Relaxed structures from a DFT study of these cases:
- a 2-atom Fe cluster on TiN(111), with a full layer of F in the places of the next N
- a single Fe adatom on TiN(111), with a full layer of F in the places of the next N
- a 3-atom Fe cluster on TiN(111), with a full layer of F in the places of the next N
- a 4-atom Fe cluster on TiN(111), with a full layer of F in the places of the next N
- a 5-atom Fe cluster on TiN(111), with a full layer of F in the places of the next N
- a 6-atom Fe cluster on TiN(111), with a full layer of F in the places of the next N

They can include metastable forms and reference structures, such as a clean host or a free molecule. Learned potentials proposed many of the starting structures, and made any amorphous part.

A slab (F12Fe5N36O12Ti48, net moment 12.9 μB), relaxed in r2SCAN+rVV10 with the first 48 atoms held:
113
Lattice="10.3475 0 0 -5.1737 8.9612 0 0 0 27.9" pbc="T T F"
O 1.725 0 2
O 6.898 0 2
O -0.862 1.494 2
O 4.311 1.494 2
O 1.725 2.987 2
O 6.898 2.987 2
O -0.862 4.481 2
O 4.311 4.481 2
O -3.449 5.974 2
O 1.725 5.974 2
O -0.862 7.468 2
O 4.311 7.468 2
Ti 3.449 0 2.95
Ti 8.623 0 2.95
Ti 0.862 1.494 2.95
Ti 6.036 1.494 2.95
Ti -1.725 2.987 2.95
Ti 3.449 2.987 2.95
Ti 0.862 4.481 2.95
Ti 6.036 4.481 2.95
Ti -1.725 5.974 2.95
Ti 3.449 5.974 2.95
Ti -4.312 7.468 2.95
Ti 0.862 7.468 2.95
N 0 0 4.17
N 5.174 0 4.17
N 2.587 1.494 4.17
N 7.761 1.494 4.17
N 0 2.987 4.17
N 5.174 2.987 4.17
N -2.587 4.481 4.17
N 2.587 4.481 4.17
N 0 5.974 4.17
N 5.174 5.974 4.17
N -2.587 7.468 4.17
N 2.587 7.468 4.17
Ti 1.725 0 5.389
Ti 6.898 0 5.389
Ti -0.862 1.494 5.389
Ti 4.311 1.494 5.389
Ti 1.725 2.987 5.389
Ti 6.898 2.987 5.389
Ti -0.862 4.481 5.389
Ti 4.311 4.481 5.389
Ti -3.449 5.974 5.389
Ti 1.725 5.974 5.389
Ti -0.862 7.468 5.389
Ti 4.311 7.468 5.389
N 8.628 0.01 6.617
N 0.851 1.494 6.617
N 6.037 1.503 6.611
N -1.721 2.981 6.622
N 3.445 2.992 6.62
N 0.853 4.484 6.612
N 6.04 4.476 6.629
N -1.724 5.968 6.629
N 3.457 5.977 6.619
N 0.859 7.473 6.62
N 6.039 7.46 6.616
N -1.732 8.955 6.619
Ti 5.166 0.033 7.84
Ti 2.576 1.491 7.83
Ti -2.581 4.47 7.843
Ti 2.562 4.504 7.841
Ti 2.593 7.476 7.831
Ti 7.737 1.485 7.868
Ti 0.019 3.003 7.869
Ti 5.159 2.969 7.862
Ti 0.023 5.978 7.862
Ti 5.194 5.974 7.867
Ti -2.598 7.449 7.867
Ti -5.157 8.933 7.856
N -0.858 1.487 9.028
N 6.879 0.023 9.077
N 4.378 1.504 9.085
N 1.715 3.014 9.077
N 6.883 2.971 9.073
N -0.842 4.486 9.073
N 4.356 4.483 9.069
N 1.682 5.921 9.085
N -3.473 6.016 9.135
N -0.887 7.43 9.069
N 4.334 7.479 9.078
N -3.47 8.947 9.077
Ti 3.439 0.044 10.087
Ti 3.438 2.973 10.107
Ti 3.415 6.004 10.088
Ti 0.88 7.47 10.106
Ti 8.627 0.026 10.185
Ti 0.839 1.502 10.184
Ti -1.709 2.959 10.159
Ti 6.173 4.479 10.266
Ti -1.792 5.855 10.266
Ti 6.145 1.524 10.397
Ti 0.781 4.402 10.394
Ti -4.376 7.579 10.399
F 2.776 4.503 11.288
F 5.013 5.869 11.298
F -2.415 7.555 11.299
F -0.114 8.81 11.286
F 2.668 1.493 11.392
F 5.051 3.124 11.36
F -0.057 6.15 11.36
F 2.544 7.396 11.392
F -3.064 5.306 11.933
Fe 8.057 1.489 12.319
Fe -0.146 2.729 12.318
Fe -0.253 0.437 12.393
F 6.254 1.389 12.493
F 0.845 4.239 12.492
F -4.511 7.817 12.453
Fe -2.157 3.735 12.669
Fe -1.124 1.947 14.263

A slab (F12Fe5N36O12Ti48, net moment 16.2 μB), relaxed in RPBE with the first 48 atoms held:
113
Lattice="10.3475 0 0 -5.1737 8.9612 0 0 0 27.9" pbc="T T F"
O 1.725 0 2
O 6.898 0 2
O -0.862 1.494 2
O 4.311 1.494 2
O 1.725 2.987 2
O 6.898 2.987 2
O -0.862 4.481 2
O 4.311 4.481 2
O -3.449 5.974 2
O 1.725 5.974 2
O -0.862 7.468 2
O 4.311 7.468 2
Ti 3.449 0 2.95
Ti 8.623 0 2.95
Ti 0.862 1.494 2.95
Ti 6.036 1.494 2.95
Ti -1.725 2.987 2.95
Ti 3.449 2.987 2.95
Ti 0.862 4.481 2.95
Ti 6.036 4.481 2.95
Ti -1.725 5.974 2.95
Ti 3.449 5.974 2.95
Ti -4.312 7.468 2.95
Ti 0.862 7.468 2.95
N 0 0 4.17
N 5.174 0 4.17
N 2.587 1.494 4.17
N 7.761 1.494 4.17
N 0 2.987 4.17
N 5.174 2.987 4.17
N -2.587 4.481 4.17
N 2.587 4.481 4.17
N 0 5.974 4.17
N 5.174 5.974 4.17
N -2.587 7.468 4.17
N 2.587 7.468 4.17
Ti 1.725 0 5.389
Ti 6.898 0 5.389
Ti -0.862 1.494 5.389
Ti 4.311 1.494 5.389
Ti 1.725 2.987 5.389
Ti 6.898 2.987 5.389
Ti -0.862 4.481 5.389
Ti 4.311 4.481 5.389
Ti -3.449 5.974 5.389
Ti 1.725 5.974 5.389
Ti -0.862 7.468 5.389
Ti 4.311 7.468 5.389
N 3.447 0.003 6.658
N 0.865 1.495 6.658
N 6.036 1.495 6.668
N -1.726 2.991 6.658
N 3.448 2.985 6.658
N 0.862 4.482 6.668
N 6.039 4.481 6.658
N -1.726 5.973 6.658
N 3.448 5.978 6.658
N -4.311 7.469 6.668
N 0.865 7.469 6.658
N 3.447 8.96 6.658
Ti -0.006 0.012 7.921
Ti 2.587 1.495 7.927
Ti 7.771 1.496 7.923
Ti -0.006 2.979 7.924
Ti 5.168 2.999 7.924
Ti -2.587 4.482 7.926
Ti 2.599 4.483 7.922
Ti -0.006 5.986 7.922
Ti 5.168 5.966 7.922
Ti -2.576 7.469 7.924
Ti 2.586 7.47 7.926
Ti -0.007 8.954 7.922
N -0.862 1.497 9.107
N 4.311 4.483 9.108
N -0.863 7.47 9.107
N 1.73 0.012 9.179
N 4.3 1.495 9.179
N 1.73 2.98 9.18
N 6.903 2.997 9.179
N -0.874 4.483 9.179
N -3.444 5.966 9.18
N 1.729 5.986 9.178
N 4.302 7.47 9.178
N 1.729 8.955 9.18
Ti 8.653 0.051 10.273
Ti 0.805 1.495 10.276
Ti 6.033 1.496 10.272
Ti -1.697 2.941 10.275
Ti 3.477 3.037 10.276
Ti 0.861 4.485 10.27
Ti 5.98 4.481 10.275
Ti 3.476 5.929 10.273
Ti -1.696 6.024 10.276
Ti -4.311 7.472 10.27
Ti 0.805 7.471 10.274
Ti -1.696 8.915 10.276
F 2.586 1.496 11.524
F -2.588 4.484 11.525
F 2.588 7.476 11.514
F 5.181 0.015 11.616
F 7.746 1.497 11.609
F 0.007 3.003 11.607
F 5.178 2.981 11.62
F 2.57 4.482 11.607
F 0.009 5.963 11.613
F 5.183 5.99 11.606
F -2.598 7.47 11.616
F -5.166 8.949 11.612
Fe 0.6 7.595 15.31
Fe 2.629 8.461 15.269
Fe 2.327 6.032 15.442
Fe 4.52 7.127 15.385
Fe 4.381 4.927 15.475

A slab (F12Fe5N36O12Ti48, net moment 16.4 μB), relaxed in RPBE with the first 48 atoms held:
113
Lattice="10.3475 0 0 -5.1737 8.9612 0 0 0 27.9" pbc="T T F"
O 1.725 0 2
O 6.898 0 2
O -0.862 1.494 2
O 4.311 1.494 2
O 1.725 2.987 2
O 6.898 2.987 2
O -0.862 4.481 2
O 4.311 4.481 2
O -3.449 5.974 2
O 1.725 5.974 2
O -0.862 7.468 2
O 4.311 7.468 2
Ti 3.449 0 2.95
Ti 8.623 0 2.95
Ti 0.862 1.494 2.95
Ti 6.036 1.494 2.95
Ti -1.725 2.987 2.95
Ti 3.449 2.987 2.95
Ti 0.862 4.481 2.95
Ti 6.036 4.481 2.95
Ti -1.725 5.974 2.95
Ti 3.449 5.974 2.95
Ti -4.312 7.468 2.95
Ti 0.862 7.468 2.95
N 0 0 4.17
N 5.174 0 4.17
N 2.587 1.494 4.17
N 7.761 1.494 4.17
N 0 2.987 4.17
N 5.174 2.987 4.17
N -2.587 4.481 4.17
N 2.587 4.481 4.17
N 0 5.974 4.17
N 5.174 5.974 4.17
N -2.587 7.468 4.17
N 2.587 7.468 4.17
Ti 1.725 0 5.389
Ti 6.898 0 5.389
Ti -0.862 1.494 5.389
Ti 4.311 1.494 5.389
Ti 1.725 2.987 5.389
Ti 6.898 2.987 5.389
Ti -0.862 4.481 5.389
Ti 4.311 4.481 5.389
Ti -3.449 5.974 5.389
Ti 1.725 5.974 5.389
Ti -0.862 7.468 5.389
Ti 4.311 7.468 5.389
N 3.449 0 6.666
N 8.626 0 6.658
N 0.86 1.492 6.659
N 6.034 1.495 6.657
N -1.725 2.986 6.666
N 3.451 2.989 6.658
N 0.862 4.484 6.658
N 6.036 4.478 6.659
N -1.721 5.974 6.659
N 3.45 5.974 6.666
N -4.312 7.47 6.657
N 0.86 7.465 6.66
Ti 5.18 0 7.929
Ti 2.583 1.502 7.917
Ti 7.755 1.486 7.919
Ti 0.007 2.992 7.922
Ti 5.174 2.984 7.922
Ti -2.587 4.488 7.928
Ti 2.581 4.477 7.928
Ti 0 5.972 7.924
Ti 5.183 5.976 7.918
Ti -2.589 7.461 7.924
Ti 2.583 7.473 7.923
Ti 5.174 8.959 7.928
N 6.898 0.002 9.114
N 1.726 2.987 9.113
N -3.45 5.975 9.114
N 4.318 1.501 9.17
N 9.489 1.485 9.177
N 6.889 2.987 9.174
N -0.857 4.491 9.181
N 4.315 4.472 9.177
N 1.714 5.973 9.187
N -0.855 7.459 9.189
N 4.317 7.477 9.17
N -3.459 8.96 9.175
Ti 3.444 0.011 10.269
Ti 0.89 1.532 10.274
Ti 6.058 1.458 10.273
Ti -1.725 2.987 10.268
Ti 3.407 2.974 10.272
Ti 0.888 4.422 10.265
Ti 6.056 4.521 10.273
Ti -1.786 5.971 10.268
Ti 3.457 5.982 10.268
Ti 6.053 7.426 10.274
Ti 0.898 7.52 10.27
Ti 3.404 8.958 10.274
F 10.346 0 11.532
F 5.174 2.987 11.534
F 2.592 1.481 11.609
F 7.769 1.506 11.599
F -0.011 2.99 11.603
F -2.579 4.474 11.609
F 2.59 4.49 11.591
F 5.159 5.973 11.607
F -2.578 7.474 11.6
F 2.589 7.455 11.619
F -0.012 8.955 11.601
F -0.001 5.976 11.698
Fe 0.097 5.872 13.849
Fe 1.901 6.612 15.293
Fe 1.013 4.479 15.484
Fe -1.304 4.744 15.45
Fe -0.335 6.806 15.926

A slab (F12Fe6N36O12Ti48, net moment 20.6 μB), relaxed in r2SCAN+rVV10 with the first 48 atoms held:
114
Lattice="10.3475 0 0 -5.1737 8.9612 0 0 0 27.9" pbc="T T F"
O 1.725 0 2
O 6.898 0 2
O -0.862 1.494 2
O 4.311 1.494 2
O 1.725 2.987 2
O 6.898 2.987 2
O -0.862 4.481 2
O 4.311 4.481 2
O -3.449 5.974 2
O 1.725 5.974 2
O -0.862 7.468 2
O 4.311 7.468 2
Ti 3.449 0 2.95
Ti 8.623 0 2.95
Ti 0.862 1.494 2.95
Ti 6.036 1.494 2.95
Ti -1.725 2.987 2.95
Ti 3.449 2.987 2.95
Ti 0.862 4.481 2.95
Ti 6.036 4.481 2.95
Ti -1.725 5.974 2.95
Ti 3.449 5.974 2.95
Ti -4.312 7.468 2.95
Ti 0.862 7.468 2.95
N 0 0 4.17
N 5.174 0 4.17
N 2.587 1.494 4.17
N 7.761 1.494 4.17
N 0 2.987 4.17
N 5.174 2.987 4.17
N -2.587 4.481 4.17
N 2.587 4.481 4.17
N 0 5.974 4.17
N 5.174 5.974 4.17
N -2.587 7.468 4.17
N 2.587 7.468 4.17
Ti 1.725 0 5.389
Ti 6.898 0 5.389
Ti -0.862 1.494 5.389
Ti 4.311 1.494 5.389
Ti 1.725 2.987 5.389
Ti 6.898 2.987 5.389
Ti -0.862 4.481 5.389
Ti 4.311 4.481 5.389
Ti -3.449 5.974 5.389
Ti 1.725 5.974 5.389
Ti -0.862 7.468 5.389
Ti 4.311 7.468 5.389
N 3.453 0.003 6.637
N 8.63 0.003 6.627
N 0.862 1.492 6.619
N 6.033 1.495 6.625
N -1.722 2.99 6.635
N 3.455 2.987 6.626
N 0.86 4.487 6.622
N 6.037 4.482 6.619
N -1.718 5.975 6.627
N 3.453 5.979 6.634
N -4.314 7.473 6.624
N 0.861 7.468 6.62
Ti 0.012 0.009 7.875
Ti 2.573 1.501 7.876
Ti 7.749 1.488 7.873
Ti 0.018 2.985 7.86
Ti 5.185 2.997 7.86
Ti 2.577 4.473 7.865
Ti 7.748 4.489 7.872
Ti 0.012 5.986 7.878
Ti 5.191 5.972 7.873
Ti -2.599 7.456 7.855
Ti 2.573 7.483 7.86
Ti 0.013 8.955 7.877
N 1.728 2.994 9.004
N 6.896 5.969 9.021
N 1.714 8.959 9.012
N 1.71 0.012 9.099
N -0.857 1.483 9.109
N 4.315 1.497 9.127
N 6.882 2.985 9.091
N -0.857 4.495 9.121
N 4.324 4.472 9.102
N 1.705 5.975 9.088
N -0.836 7.463 9.115
N 4.33 7.48 9.128
Ti 3.419 5.956 10.149
Ti 8.532 0.016 10.182
Ti 6.099 1.442 10.188
Ti 0.907 1.576 10.166
Ti 3.373 3.01 10.183
Ti 8.602 2.977 10.174
Ti 0.922 4.425 10.184
Ti 6.085 4.512 10.171
Ti -1.795 6.004 10.185
Ti -4.23 7.426 10.177
Ti 0.927 7.513 10.193
Ti -1.749 8.935 10.184
F 0 0.071 11.371
F 5.176 2.99 11.356
F 0.008 5.98 11.364
F 5.142 5.969 11.433
F -0.023 8.957 11.445
F 2.601 1.479 11.459
F 7.788 1.516 11.498
F -0.02 2.992 11.452
F -2.564 4.483 11.468
F 2.614 4.524 11.5
F -2.578 7.443 11.632
F 2.671 7.407 11.587
Fe 3.775 7.103 13.55
Fe -3.512 7.255 13.646
Fe -5.135 8.911 13.779
Fe 5.301 6.354 15.154
Fe 3.958 8.202 15.644
Fe -3.919 8.325 15.717

A slab (F12Fe6N36O12Ti48, net moment 19 μB), relaxed in r2SCAN+rVV10 with the first 48 atoms held:
114
Lattice="10.3475 0 0 -5.1737 8.9612 0 0 0 27.9" pbc="T T F"
O 1.725 0 2
O 6.898 0 2
O -0.862 1.494 2
O 4.311 1.494 2
O 1.725 2.987 2
O 6.898 2.987 2
O -0.862 4.481 2
O 4.311 4.481 2
O -3.449 5.974 2
O 1.725 5.974 2
O -0.862 7.468 2
O 4.311 7.468 2
Ti 3.449 0 2.95
Ti 8.623 0 2.95
Ti 0.862 1.494 2.95
Ti 6.036 1.494 2.95
Ti -1.725 2.987 2.95
Ti 3.449 2.987 2.95
Ti 0.862 4.481 2.95
Ti 6.036 4.481 2.95
Ti -1.725 5.974 2.95
Ti 3.449 5.974 2.95
Ti -4.312 7.468 2.95
Ti 0.862 7.468 2.95
N 0 0 4.17
N 5.174 0 4.17
N 2.587 1.494 4.17
N 7.761 1.494 4.17
N 0 2.987 4.17
N 5.174 2.987 4.17
N -2.587 4.481 4.17
N 2.587 4.481 4.17
N 0 5.974 4.17
N 5.174 5.974 4.17
N -2.587 7.468 4.17
N 2.587 7.468 4.17
Ti 1.725 0 5.389
Ti 6.898 0 5.389
Ti -0.862 1.494 5.389
Ti 4.311 1.494 5.389
Ti 1.725 2.987 5.389
Ti 6.898 2.987 5.389
Ti -0.862 4.481 5.389
Ti 4.311 4.481 5.389
Ti -3.449 5.974 5.389
Ti 1.725 5.974 5.389
Ti -0.862 7.468 5.389
Ti 4.311 7.468 5.389
N 3.446 0.001 6.624
N 0.865 1.494 6.625
N 6.037 1.495 6.635
N -1.726 2.99 6.625
N 3.449 2.986 6.623
N 0.863 4.481 6.635
N 6.039 4.479 6.626
N -1.725 5.973 6.624
N 3.446 5.978 6.625
N -4.31 7.468 6.635
N 0.868 7.467 6.625
N 3.445 8.958 6.622
Ti 10.335 0.009 7.862
Ti 2.59 1.497 7.864
Ti 7.773 1.49 7.871
Ti -0.008 2.98 7.88
Ti 5.165 2.993 7.881
Ti -2.584 4.487 7.865
Ti 2.6 4.479 7.865
Ti -0.01 5.985 7.869
Ti 5.166 5.963 7.865
Ti -2.576 7.463 7.882
Ti 2.59 7.469 7.883
Ti -0.007 8.948 7.861
N 9.485 1.49 9.022
N 4.309 4.48 9.022
N -0.865 7.467 9.022
N 1.741 0.003 9.113
N 4.301 1.505 9.095
N 1.733 2.97 9.098
N 6.899 3.002 9.111
N -0.872 4.478 9.102
N -3.434 5.967 9.112
N 1.731 5.99 9.119
N 4.284 7.469 9.092
N 1.729 8.949 9.108
Ti 8.657 0.056 10.181
Ti 0.798 1.488 10.177
Ti 6.032 1.488 10.174
Ti -1.688 2.93 10.176
Ti 3.475 3.047 10.181
Ti 0.872 4.459 10.162
Ti 5.971 4.495 10.181
Ti 3.49 5.92 10.187
Ti -1.681 6.006 10.17
Ti 0.796 7.486 10.186
Ti 5.995 7.467 10.152
Ti -1.656 8.939 10.171
F 2.592 1.49 11.374
F -2.582 4.47 11.369
F -2.654 7.522 11.44
F 2.581 7.465 11.384
F 7.736 1.496 11.464
F 0.015 3.008 11.468
F 5.189 2.973 11.467
F 2.564 4.489 11.474
F -5.158 8.935 11.473
F 5.218 0.058 11.63
F 0.052 5.905 11.565
F 5.2 5.989 11.621
Fe -0.491 6.201 13.589
Fe -2.594 7.564 13.644
Fe 5.806 6.17 13.725
Fe -0.394 8.519 13.652
Fe -2.515 5.404 14.542
Fe -1.231 7.231 15.47

A slab (F12Fe6N36O12Ti48, net moment 19 μB), relaxed in r2SCAN+rVV10 with the first 48 atoms held:
114
Lattice="10.3475 0 0 -5.1737 8.9612 0 0 0 27.9" pbc="T T F"
O 1.725 0 2
O 6.898 0 2
O -0.862 1.494 2
O 4.311 1.494 2
O 1.725 2.987 2
O 6.898 2.987 2
O -0.862 4.481 2
O 4.311 4.481 2
O -3.449 5.974 2
O 1.725 5.974 2
O -0.862 7.468 2
O 4.311 7.468 2
Ti 3.449 0 2.95
Ti 8.623 0 2.95
Ti 0.862 1.494 2.95
Ti 6.036 1.494 2.95
Ti -1.725 2.987 2.95
Ti 3.449 2.987 2.95
Ti 0.862 4.481 2.95
Ti 6.036 4.481 2.95
Ti -1.725 5.974 2.95
Ti 3.449 5.974 2.95
Ti -4.312 7.468 2.95
Ti 0.862 7.468 2.95
N 0 0 4.17
N 5.174 0 4.17
N 2.587 1.494 4.17
N 7.761 1.494 4.17
N 0 2.987 4.17
N 5.174 2.987 4.17
N -2.587 4.481 4.17
N 2.587 4.481 4.17
N 0 5.974 4.17
N 5.174 5.974 4.17
N -2.587 7.468 4.17
N 2.587 7.468 4.17
Ti 1.725 0 5.389
Ti 6.898 0 5.389
Ti -0.862 1.494 5.389
Ti 4.311 1.494 5.389
Ti 1.725 2.987 5.389
Ti 6.898 2.987 5.389
Ti -0.862 4.481 5.389
Ti 4.311 4.481 5.389
Ti -3.449 5.974 5.389
Ti 1.725 5.974 5.389
Ti -0.862 7.468 5.389
Ti 4.311 7.468 5.389
N 3.448 -0.001 6.637
N 8.627 0 6.623
N 0.861 1.491 6.624
N 6.033 1.497 6.623
N -1.724 2.989 6.635
N 3.452 2.986 6.625
N 0.86 4.486 6.626
N 6.035 4.478 6.624
N -1.719 5.974 6.626
N 3.449 5.974 6.637
N 0.859 7.463 6.624
N 6.033 7.47 6.625
Ti 0.002 0.002 7.867
Ti 2.578 1.5 7.872
Ti 7.753 1.485 7.868
Ti 0.012 2.989 7.87
Ti 5.174 2.99 7.868
Ti -2.593 4.492 7.871
Ti 2.58 4.468 7.87
Ti -0.001 5.974 7.878
Ti 5.183 5.971 7.873
Ti -2.594 7.455 7.868
Ti 2.579 7.477 7.867
Ti 0.011 8.959 7.869
N 6.905 0.012 8.999
N 1.726 2.979 9.007
N 6.891 5.972 9.006
N -0.852 1.476 9.1
N 4.312 1.51 9.11
N 6.88 2.988 9.108
N -0.854 4.5 9.13
N 4.322 4.466 9.111
N 1.708 5.976 9.114
N -0.857 7.452 9.117
N 4.324 7.475 9.111
N -3.467 8.958 9.11
Ti 3.447 0.004 10.17
Ti 8.549 0 10.179
Ti 6.072 1.431 10.179
Ti 0.898 1.553 10.181
Ti 3.373 2.991 10.186
Ti 8.624 2.963 10.155
Ti 0.914 4.403 10.179
Ti 6.063 4.542 10.179
Ti -1.815 5.989 10.185
Ti 3.45 5.975 10.17
Ti -4.272 7.403 10.187
Ti 0.914 7.557 10.162
F 5.17 2.991 11.37
F 0.031 6.016 11.366
F 5.176 8.956 11.363
F 2.604 1.47 11.478
F 7.773 1.518 11.47
F -0.04 2.971 11.466
F 5.141 5.971 11.486
F 2.597 7.443 11.471
F -0.027 8.957 11.471
F 7.751 4.39 11.569
F 2.603 4.503 11.613
F -2.599 7.532 11.615
Fe -2.023 4.704 13.574
Fe 0.045 6.082 13.582
Fe 2.037 4.761 13.709
Fe -2.156 7.024 13.652
Fe 0.03 3.934 14.514
Fe -1.274 5.739 15.444

A slab (F12Fe6N36O12Ti48, net moment 20.6 μB), relaxed in r2SCAN+rVV10 with the first 48 atoms held:
114
Lattice="10.3475 0 0 -5.1737 8.9612 0 0 0 27.9" pbc="T T F"
O 1.725 0 2
O 6.898 0 2
O -0.862 1.494 2
O 4.311 1.494 2
O 1.725 2.987 2
O 6.898 2.987 2
O -0.862 4.481 2
O 4.311 4.481 2
O -3.449 5.974 2
O 1.725 5.974 2
O -0.862 7.468 2
O 4.311 7.468 2
Ti 3.449 0 2.95
Ti 8.623 0 2.95
Ti 0.862 1.494 2.95
Ti 6.036 1.494 2.95
Ti -1.725 2.987 2.95
Ti 3.449 2.987 2.95
Ti 0.862 4.481 2.95
Ti 6.036 4.481 2.95
Ti -1.725 5.974 2.95
Ti 3.449 5.974 2.95
Ti -4.312 7.468 2.95
Ti 0.862 7.468 2.95
N 0 0 4.17
N 5.174 0 4.17
N 2.587 1.494 4.17
N 7.761 1.494 4.17
N 0 2.987 4.17
N 5.174 2.987 4.17
N -2.587 4.481 4.17
N 2.587 4.481 4.17
N 0 5.974 4.17
N 5.174 5.974 4.17
N -2.587 7.468 4.17
N 2.587 7.468 4.17
Ti 1.725 0 5.389
Ti 6.898 0 5.389
Ti -0.862 1.494 5.389
Ti 4.311 1.494 5.389
Ti 1.725 2.987 5.389
Ti 6.898 2.987 5.389
Ti -0.862 4.481 5.389
Ti 4.311 4.481 5.389
Ti -3.449 5.974 5.389
Ti 1.725 5.974 5.389
Ti -0.862 7.468 5.389
Ti 4.311 7.468 5.389
N 3.45 0 6.636
N 8.626 0 6.625
N 0.86 1.491 6.623
N 6.034 1.496 6.625
N -1.725 2.987 6.635
N 3.453 2.986 6.624
N 0.861 4.485 6.624
N 6.035 4.477 6.623
N -1.721 5.975 6.624
N 3.449 5.975 6.636
N 0.861 7.465 6.624
N 6.033 7.471 6.624
Ti 5.186 0 7.872
Ti 10.346 0.001 7.87
Ti 2.579 1.505 7.87
Ti 7.754 1.482 7.872
Ti 0.013 2.987 7.871
Ti 5.175 2.986 7.87
Ti -2.594 4.492 7.87
Ti 2.58 4.469 7.871
Ti 0.001 5.976 7.869
Ti 5.187 5.973 7.87
Ti -2.594 7.456 7.872
Ti 2.58 7.478 7.873
N 6.898 0 9.011
N 1.725 2.987 9.022
N -3.449 5.974 9.022
N 1.701 0 9.098
N 4.325 1.502 9.11
N 9.486 1.478 9.112
N 6.885 2.98 9.112
N -0.85 4.502 9.095
N 4.323 4.46 9.098
N 1.711 5.981 9.112
N -0.85 7.459 9.112
N 4.312 7.484 9.11
Ti 3.424 0.001 10.156
Ti 8.553 0 10.185
Ti 6.071 1.433 10.186
Ti 0.894 1.553 10.179
Ti -1.711 3.011 10.155
Ti 3.382 2.983 10.179
Ti 0.898 4.424 10.179
Ti 6.072 4.537 10.179
Ti -1.791 5.976 10.179
Ti 3.463 5.953 10.156
Ti 6.065 7.408 10.179
Ti 0.897 7.528 10.185
F 10.337 0.001 11.37
F 5.179 2.979 11.37
F 0.004 5.981 11.369
F 2.595 1.47 11.466
F -0.026 2.991 11.466
F -2.571 4.46 11.467
F 2.603 4.5 11.464
F 5.149 5.969 11.466
F -2.578 7.492 11.464
F 5.052 0.001 11.552
F 7.824 1.604 11.558
F 2.647 7.364 11.551
Fe 7.615 1.216 13.658
Fe 2.38 7.759 13.662
Fe 0.35 8.924 13.662
Fe 6.219 1.094 15.6
Fe 0.96 7.626 15.627
Fe 3.06 8.905 15.597

A slab (F12Fe6N36O12Ti48, net moment 16.6 μB), relaxed in r2SCAN+rVV10 with the first 48 atoms held:
114
Lattice="10.3475 0 0 -5.1737 8.9612 0 0 0 27.9" pbc="T T F"
O 1.725 0 2
O 6.898 0 2
O -0.862 1.494 2
O 4.311 1.494 2
O 1.725 2.987 2
O 6.898 2.987 2
O -0.862 4.481 2
O 4.311 4.481 2
O -3.449 5.974 2
O 1.725 5.974 2
O -0.862 7.468 2
O 4.311 7.468 2
Ti 3.449 0 2.95
Ti 8.623 0 2.95
Ti 0.862 1.494 2.95
Ti 6.036 1.494 2.95
Ti -1.725 2.987 2.95
Ti 3.449 2.987 2.95
Ti 0.862 4.481 2.95
Ti 6.036 4.481 2.95
Ti -1.725 5.974 2.95
Ti 3.449 5.974 2.95
Ti -4.312 7.468 2.95
Ti 0.862 7.468 2.95
N 0 0 4.17
N 5.174 0 4.17
N 2.587 1.494 4.17
N 7.761 1.494 4.17
N 0 2.987 4.17
N 5.174 2.987 4.17
N -2.587 4.481 4.17
N 2.587 4.481 4.17
N 0 5.974 4.17
N 5.174 5.974 4.17
N -2.587 7.468 4.17
N 2.587 7.468 4.17
Ti 1.725 0 5.389
Ti 6.898 0 5.389
Ti -0.862 1.494 5.389
Ti 4.311 1.494 5.389
Ti 1.725 2.987 5.389
Ti 6.898 2.987 5.389
Ti -0.862 4.481 5.389
Ti 4.311 4.481 5.389
Ti -3.449 5.974 5.389
Ti 1.725 5.974 5.389
Ti -0.862 7.468 5.389
Ti 4.311 7.468 5.389
N 3.452 0.003 6.631
N 0.867 1.493 6.626
N 6.027 1.487 6.616
N 3.457 2.991 6.616
N 8.613 2.981 6.618
N 0.863 4.472 6.606
N 6.028 4.482 6.621
N -1.736 5.981 6.621
N 3.458 5.971 6.612
N -4.305 7.476 6.622
N 0.859 7.466 6.622
N 3.458 8.959 6.623
Ti 2.595 1.503 7.842
Ti 7.737 1.474 7.842
Ti -0.023 2.999 7.845
Ti 2.57 4.491 7.845
Ti 7.756 4.481 7.842
Ti -0.011 5.949 7.826
Ti 2.595 7.463 7.837
Ti 0.024 0.002 7.881
Ti 5.189 2.965 7.871
Ti 5.184 6.005 7.863
Ti -2.593 7.483 7.879
Ti 0.018 8.957 7.882
N 1.719 2.983 9.031
N -0.823 4.468 9.049
N 4.316 4.488 9.023
N 1.724 5.964 9.043
N 6.854 0.045 9.105
N -0.82 1.495 9.082
N 4.325 1.496 9.082
N 6.888 2.967 9.091
N 6.889 5.985 9.102
N -0.882 7.498 9.085
N 4.336 7.463 9.092
N -3.473 8.921 9.145
Ti -1.728 3.004 10.115
Ti -1.695 5.919 10.113
Ti 0.876 7.434 10.128
Ti 3.419 8.938 10.107
Ti 3.457 3.041 10.156
Ti 0.944 4.444 10.215
Ti 5.997 4.481 10.216
Ti 3.455 5.945 10.188
Ti 3.389 0.108 10.259
Ti 0.999 1.516 10.265
Ti 5.948 1.579 10.396
Ti 5.969 7.358 10.421
F 10.197 0.152 11.318
F 7.914 1.486 11.315
F -2.398 7.372 11.316
F -0.099 2.986 11.389
F -2.518 4.471 11.391
F -0.027 5.96 11.352
F 2.534 7.562 11.402
F -0.053 8.774 11.364
F 2.179 0.727 11.897
Fe 4.798 3.261 12.229
Fe 2.654 4.785 12.391
Fe 4.885 5.571 12.394
F 5.876 1.817 12.456
F 5.825 7.16 12.455
Fe 2.646 2.478 12.741
F 1.269 5.449 13.63
Fe 4.147 4.11 14.278
Fe 1.843 3.868 14.522
